Calculated properties

According to DFT-r2SCAN, Ag1 O8 Pd6 Y1 (Pm-3, #200) has a cell volume per atom of 12.0 Å³ per atom.

At the DFT-r2SCAN level, B1 Br2 K1 O3 Zn2 (R32, #155) shows a magnitude of C<sub>Q</sub>(Zn) of 4.96 MHz, a highest pure quadrupole resonance frequency of zinc of 1.49 MHz, a principal EFG component V<sub>zz</sub> at the B site of 2.56 ×10²¹ V/m², an EFG asymmetry parameter η at the B site of 0.00, a magnitude of C<sub>Q</sub>(B) of 2.51 MHz and a highest pure quadrupole resonance frequency of boron of 1.25 MHz.

At the DFT-r2SCAN level, Sb1 Tm1 Zr1 (I4/mmm, #139) shows a local magnetic moment on Tm excluding 4f moments of 0.04 μB and a local magnetic moment on Zr excluding 4f moments of 0.04 μB.

According to DFT-r2SCAN, Ca3La4Co2 (C2/m) has a logarithmic volume derivative of the magnetic moment of 8.67 and a bulk modulus under hydrostatic loading of 18.9 GPa.

According to r2SCAN + spin-orbit coupling, O3 Sr2 Zn1 (Immm, #71) has a magnitude of the valence-band spin splitting of 0.00 meV, an α (VB spin splitting) of 0.00 eV Å, a conduction-band spin splitting of 0.00 meV and a spin-splitting coefficient α<sub>CB</sub> of 0.00 eV Å.

According to DFT-r2SCAN, potassium hexahydridoplatinate (Fm-3m, #225) has an energy separation between the two highest valence bands of 0.00 eV.

At the DFT-r2SCAN level, Ca3 Ni4 Si2 (C2/m, #12) shows a cell volume per atom of 17.7 Å³ per atom.

At the r2SCAN+rVV10 level, C<sub>8</sub>H<sub>12</sub>N<sub>2</sub>NiO<sub>4</sub>S (Pmc2<sub>1</sub>, #26) shows an effective density of states at the valence band edge at room temperature of 4.2e+20 cm⁻³, a valence-band separation E<sub>v1</sub> − E<sub>v2</sub> within the VBM spin channel of 0.00 eV and a separation of the valence-band edges of the two spin channels of 0.16 eV.

According to DFT-r2SCAN, Mg1 O1 Zr3 (Cmcm, #63) has a mean Bader effective charge Q<sub>B</sub> of Mg of 1.36 e, a mean Bader effective charge Q<sub>B</sub> of Zr of 0.05 e and a mean Bader effective charge Q<sub>B</sub> of O of -1.51 e.

At the DFT-r2SCAN level, Hf2Ti2Al3 (P6/mmm) shows a total DOS at the Fermi energy calculated with SOC of 0.43 per eV per atom and a cohesive energy with SOC of 5.04 eV/atom.

At the DFT-HSE06 level, C<sub>14</sub>H<sub>15</sub>ClN<sub>2</sub>O (P-1, #2) shows a calculated minimum direct band gap of 2.89 eV and a calculated SOC-corrected band gap of 2.86 eV.

At the r2SCAN+rVV10 level, Br6 In1 Pb1 Sb1 (P-31c, #163) shows a Pb 6s PDOS per atom integrated over occupied states of 2.0, an occupied Pb 6s band center relative to the valence band maximum of -7.69 eV, a Pb 6p PDOS per atom integrated over occupied states of 1.4, an In 5s PDOS per atom integrated over occupied states of 1.9, an occupied In 5s band center relative to the valence band maximum of -2.87 eV and an In 5p PDOS per atom integrated over occupied states of 0.8.

According to r2SCAN+rVV10, C10H12N4O5 (P-1) has a convex hull distance ΔE<sub>hull</sub> of 159 meV atom⁻¹, an energy of cohesion of 4.90 eV/atom and a D<sub>calc</sub> of 1.69 g/cm3.

According to DFT-r2SCAN, Ni9 V1 Zn2 (P4/mmm, #123) has a formation energy from the elements of -0.17 eV/atom.

At the DFT-r2SCAN level, Pt2 Si1 Yb1 (Pnma, #62) shows a logarithmic volume derivative of the magnetic moment of -0.89 and a bulk modulus under hydrostatic loading of 145 GPa.

According to r2SCAN+U, tetratitanium heptoxide (P1, #1) has an electron density-of-states effective mass of 5.7 m0, a N<sub>c</sub> at room temperature of 3.4e+20 cm⁻³, an energy separation to the next conduction band of the same spin of 0.04 eV, a hole effective mass m<sub>p</sub>* of 27 m0, a m<sub>h</sub>* (DOS) of 14 m0 and an effective density of states at the valence band edge at room temperature of 1.3e+21 cm⁻³.

According to r2SCAN+rVV10, Cs1 S2 Se1 Ti1 (P-1, #2) has an effective mass of holes at 5° to the c-axis of 0.73 m0, a hole mass along an axis tilted 9° from [1−10] of 2.5 m0 and a hole effective mass at 22° from the normal to the bc plane of 9.2 m0.

According to DFT-r2SCAN, F6 In1 K1 Pb1 (Imma, #74) has an effective mass of electrons along the crystallographic b axis of 0.93 m0, an a-axis electron effective mass of 0.98 m0 and an effective electron mass in the c direction of 1.3 m0.

At the DFT-r2SCAN level, the 119Sn Mössbauer spectrum of Cu4 Sn4 Ti3 (Immm, #71) shows an average Mössbauer isomer shift (IS) referenced to CaSnO<sub>3</sub> or SnO<sub>2</sub> of 1.61 mm/s.

According to DFT-r2SCAN, ordered In<sub>1.5</sub>Ga<sub>4.5</sub>Sn (Immm, #71) has a reflectivity (450 nm) of 85 %, a reflectivity (550 nm) of 85 %, a reflectivity (633 nm) of 85 % and a reflectivity (650 nm) of 85 %.

At the r2SCAN+U level, Li1 Mo2 O6 Ta1 (R3, #146) shows an antiferromagnetic ordering temperature of 68 K, a mean-field ordering temperature of 97 K, a Curie-Weiss temperature θ<sub>CW</sub> of -72 K, a magnon bandwidth of 19 meV and a spin-wave velocity along the fastest direction of 5.4 km/s.

At the DFT-r2SCAN level, Au1 Ir1 Sr5 (C2/c, #15) shows a mean Bader effective charge Q<sub>B</sub> of Sr of 1.05 e, a mean Bader effective charge Q<sub>B</sub> of Ir of -2.91 e and a mean Bader effective charge Q<sub>B</sub> of Au of -2.32 e.

According to DFT-HSE06, Na2 O6 Rh2 Zn1 (C2/m, #12) has a calculated band-gap energy of 1.43 eV.

According to r2SCAN+rVV10, Cu3 P2 Se8 (P-3m1, #164) has a convex hull distance ΔE<sub>hull</sub> of 71 meV atom⁻¹, an energy of cohesion of 3.23 eV/atom and a D<sub>calc</sub> of 4.71 g/cm3.